First-principles data

We ran r2SCAN on Mg2AgIn8 (P4/mmm, No. 123) and found that its formation energy is -0.04 eV per atom.

When NiPd6Zn2 (P4_2/mnm, No. 136) is calculated with r2SCAN, the formation energy is -0.31 eV per atom.

We ran r2SCAN on BaSrZn5 (Pnma, No. 62) and found that its formation energy is -0.23 eV per atom.

When Nb3GeC2 (P6_3/mmc, No. 194) is calculated with r2SCAN, the formation energy is -0.59 eV per atom.

We ran r2SCAN on Cu3AgZn4 (P4/mmm) and found that its formation energy is -0.06 eV per atom.

We ran r2SCAN on MgGa2As2 (R-3m) and found that its formation energy is -0.42 eV per atom.

We ran r2SCAN on lithium peroxide (P-6m2, No. 187) and found that its formation energy is -1.50 eV per atom. Experimentally, Li2O2 (P63/mmc) has a formation enthalpy of -634.3 kJ/mol, or -1.644 eV/atom (298.15 K).

We ran r2SCAN+U on CaW(PO4)2 (C2/m) and found that its formation energy is -2.64 eV per atom.

We ran r2SCAN on Cu6Au5Sb (Immm) and found that its formation energy is 0.00 eV per atom.

We ran r2SCAN on NaNpS2 (I4_1/amd, No. 141) and found that its formation energy is -1.92 eV per atom.

When Sr2Pt6BP (R-3m, No. 166) is calculated with r2SCAN, the formation energy is -0.79 eV per atom.

We ran r2SCAN on YAgSb2 (P4/nmm, No. 129) and found that its formation energy is -0.70 eV per atom.

We ran r2SCAN+rVV10 on damaraite (Pb3O2(OH)Cl) and found that its formation energy is -1.31 eV per atom.

When FrCr3Se3 (P63/m) is calculated with r2SCAN, the formation energy is -0.86 eV per atom.

We ran r2SCAN on Sc3Ni6Al2 (Im-3m) and found that its formation energy is -0.59 eV per atom.

We ran r2SCAN on Zr2MnRu5Si2 (P4/mbm, No. 127) and found that its formation energy is -0.65 eV per atom.

We ran r2SCAN+rVV10 on K3AgNp2S6 (C2/m, No. 12) and found that its formation energy is -1.57 eV per atom.

When LaMgAu2Ga (I-4m2) is calculated with r2SCAN, the formation energy is -0.72 eV per atom.

We ran r2SCAN on Sr2Pt3Si (Pmm2) and found that its formation energy is -0.92 eV per atom.

When K2RuCl6 (C2/m) is calculated with r2SCAN+rVV10, the formation energy is -1.54 eV per atom.

We ran r2SCAN on SrFeRhP2 (I-4m2) and found that its formation energy is -0.90 eV per atom.

When CsNaCeF6 (P-31c) is calculated with r2SCAN, the formation energy is -3.56 eV per atom.

We ran r2SCAN on Mg4HfPt15 (P4/mmm, No. 123) and found that its formation energy is -0.74 eV per atom.

We ran r2SCAN on Ca2Pt2Al (C2/c, No. 15) and found that its formation energy is -1.09 eV per atom.